Task: estimate the B2GP-PLYP-D3(BJ)//ωB97X-D3(BJ) result for gaseous RuF(OH)⁺ (quartet, cation of: fluoro(hydroxo)ruthenium) (remark: a ground state's spin is unsure).
Answer: electronic spin-state splitting E_doublet − E_quartet 0.30 eV and quartet-to-sextet electronic energy change 0.24 eV

Q: What does ωB97M-V//ωB97X-D3(BJ) give for gaseous TaClBr (name: bromochlorotantalum) (remark: the doublet is spin-contaminated, so the true gap may differ much; a ground state's spin is unsure)?
A: The electronic spin-state splitting E_doublet − E_quartet is -0.02 eV.

Q: What does ωB97M-V//ωB97X-D3(BJ) give for gaseous TaCl2I⁻ (quartet, anion of: dichloroiodotantalum)?
A: The electronic spin-state splitting E_doublet − E_quartet is 0.22 eV.

Q: What does r2SCAN-D4//ωB97X-D3(BJ) give for gaseous Mo(OH)3 (name: trihydroxomolybdenum) (remark: the doublet is spin-contaminated, so the true gap may differ much)?
A: The electronic spin-state splitting E_doublet − E_quartet is 0.53 eV.

Q: What does r2SCAN-D4//ωB97X-D3(BJ) give for gaseous MoF2(OH) (name: difluoro(hydroxo)molybdenum) (remark: the doublet is spin-contaminated, so the true gap may differ much)?
A: The electronic spin-state splitting E_doublet − E_quartet is 0.51 eV.

Task: estimate the r2SCAN-D4//ωB97X-D3(BJ) result for gaseous MoCl3Br⁻ (quartet, anion of: bromotrichloromolybdenum) (remark: the doublet is spin-contaminated, so the true gap may differ much).
Answer: electronic spin-state splitting E_doublet − E_quartet 0.50 eV

Task: estimate the r2SCAN-D4//ωB97X-D3(BJ) result for gaseous Nb(NH2)3⁻ (quartet, anion of: triamidoniobium) (remark: a ground state's spin is unsure).
Answer: electronic spin-state splitting E_doublet − E_quartet 0.02 eV

Task: estimate the PBE0-D3(BJ)//ωB97X-D3(BJ) result for gaseous IrF6 (name: iridium hexafluoride) (remark: the doublet is spin-contaminated, so the true gap may differ much).
Answer: electronic spin-state splitting E_doublet − E_quartet 0.51 eV

Task: estimate the r2SCAN-D4//ωB97X-D3(BJ) result for gaseous Mo(O)Et (name: ethyloxomolybdenum) (remark: the doublet is spin-contaminated, so the true gap may differ much).
Answer: electronic spin-state splitting E_doublet − E_quartet 0.42 eV

Task: estimate the ωB97M-V//ωB97X-D3(BJ) result for gaseous Ru(OH)2⁺ (quartet, cation of: dihydroxoruthenium) (remark: a ground state's spin is unsure).
Answer: electronic spin-state splitting E_doublet − E_quartet 0.07 eV

Task: estimate the ωB97M-V//ωB97X-D3(BJ) result for gaseous CoI⁺ (quartet, cation of: cobalt monoiodide) (remark: the doublet is spin-contaminated, so the true gap may differ much).
Answer: electronic spin-state splitting E_doublet − E_quartet 0.49 eV

Task: estimate the B2GP-PLYP-D3(BJ)//ωB97X-D3(BJ) result for gaseous CoBr(CO)2⁺ (quartet, cation of: bromodicarbonylcobalt).
Answer: electronic spin-state splitting E_doublet − E_quartet 0.41 eV

Task: estimate the PBE0-D3(BJ)//ωB97X-D3(BJ) result for gaseous PdOBr (name: bromooxopalladium) (remark: the doublet is spin-contaminated, so the true gap may differ much).
Answer: electronic spin-state splitting E_doublet − E_quartet 0.27 eV

Task: estimate the B2GP-PLYP-D3(BJ)//ωB97X-D3(BJ) result for gaseous NbCl2 (name: niobium dichloride) (remark: the doublet is spin-contaminated, so the true gap may differ much).
Answer: electronic spin-state splitting E_doublet − E_quartet 0.56 eV

Q: What does PBE0-D3(BJ)//ωB97X-D3(BJ) give for gaseous Rh(OAc)⁻ (quartet, anion of: (acetato)rhodium) (remark: the doublet is spin-contaminated, so the true gap may differ much; a ground state's spin is unsure)?
A: The electronic spin-state splitting E_doublet − E_quartet is 0.12 eV.

Q: What does PBE0-D3(BJ)//ωB97X-D3(BJ) give for gaseous NiF3 (name: nickel trifluoride)?
A: The electronic spin-state splitting E_doublet − E_quartet is 0.53 eV.

Task: estimate the B2GP-PLYP-D3(BJ)//ωB97X-D3(BJ) result for gaseous W(CO)2(N2)⁺ (quartet, cation of: dicarbonyl(dinitrogen)tungsten).
Answer: electronic spin-state splitting E_doublet − E_quartet 0.03 eV

Task: estimate the r2SCAN-D4//ωB97X-D3(BJ) result for gaseous Fe(allyl)2⁻ (quartet, anion of: bis(allyl)iron) (remark: a ground state's spin is unsure).
Answer: electronic spin-state splitting E_doublet − E_quartet -0.16 eV

Task: estimate the ωB97M-V//ωB97X-D3(BJ) result for gaseous TaF2 (name: tantalum difluoride) (remark: the doublet is spin-contaminated, so the true gap may differ much; a ground state's spin is unsure).
Answer: electronic spin-state splitting E_doublet − E_quartet -0.05 eV

Q: What does r2SCAN-D4//ωB97X-D3(BJ) give for gaseous MoCl3(NMe2)⁻ (quartet, anion of: trichloro(dimethylamido)molybdenum)?
A: The electronic spin-state splitting E_doublet − E_quartet is 0.62 eV.

Q: What does ωB97M-V//ωB97X-D3(BJ) give for gaseous PtCl2⁺ (quartet, cation of: platinum dichloride)?
A: The electronic spin-state splitting E_doublet − E_quartet is 0.15 eV.

Q: What does r2SCAN-D4//ωB97X-D3(BJ) give for gaseous Fe(CO)3(OH2)⁺ (quartet, cation of: aquatricarbonyliron) (remark: a ground state's spin is unsure)?
A: The electronic spin-state splitting E_doublet − E_quartet is -0.18 eV.

Q: What does r2SCAN-D4//ωB97X-D3(BJ) give for gaseous ZrCpF⁻ (quartet, anion of: (cyclopentadienyl)fluorozirconium) (remark: a ground state's spin is unsure)?
A: The electronic spin-state splitting E_doublet − E_quartet is 0.10 eV.

Q: What does B2GP-PLYP-D3(BJ)//ωB97X-D3(BJ) give for gaseous MoCp(allyl)⁺ (quartet, cation of: (allyl)(cyclopentadienyl)molybdenum) (remark: a ground state's spin is unsure)?
A: The electronic spin-state splitting E_doublet − E_quartet is -0.11 eV.

Task: estimate the ωB97M-V//ωB97X-D3(BJ) result for gaseous FeCpCl(CO)⁺ (quartet, cation of: carbonylchloro(cyclopentadienyl)iron).
Answer: electronic spin-state splitting E_doublet − E_quartet 0.26 eV and quartet-to-sextet electronic energy change 0.59 eV

Q: What does B2GP-PLYP-D3(BJ)//ωB97X-D3(BJ) give for gaseous RuCl(NH2)⁺ (quartet, cation of: amidochlororuthenium) (remark: the doublet is spin-contaminated, so the true gap may differ much)?
A: The electronic spin-state splitting E_doublet − E_quartet is 0.43 eV.

Task: estimate the PBE0-D3(BJ)//ωB97X-D3(BJ) result for gaseous WCl3(NH2)⁻ (quartet, anion of: amidotrichlorotungsten) (remark: the doublet is spin-contaminated, so the true gap may differ much).
Answer: electronic spin-state splitting E_doublet − E_quartet 0.33 eV

Task: estimate the r2SCAN-D4//ωB97X-D3(BJ) result for gaseous MoCp(NH2)2 (name: diamido(cyclopentadienyl)molybdenum) (remark: a ground state's spin is unsure).
Answer: electronic spin-state splitting E_doublet − E_quartet 0.12 eV

Task: estimate the ωB97M-V//ωB97X-D3(BJ) result for gaseous FeBr(CO)2 (name: bromodicarbonyliron) (remark: a ground state's spin is unsure).
Answer: electronic spin-state splitting E_doublet − E_quartet 0.43 eV

Task: estimate the PBE0-D3(BJ)//ωB97X-D3(BJ) result for gaseous WHCl3⁻ (quartet, anion of: trichlorohydridotungsten) (remark: the doublet is spin-contaminated, so the true gap may differ much).
Answer: electronic spin-state splitting E_doublet − E_quartet 0.44 eV

Task: estimate the ωB97M-V//ωB97X-D3(BJ) result for gaseous OsCl3 (name: osmium trichloride).
Answer: electronic spin-state splitting E_doublet − E_quartet 0.55 eV

Q: What does PBE0-D3(BJ)//ωB97X-D3(BJ) give for gaseous Ta(NMe2)⁻ (quartet, anion of: (dimethylamido)tantalum) (remark: the doublet is spin-contaminated, so the true gap may differ much)?
A: The electronic spin-state splitting E_doublet − E_quartet is 0.53 eV.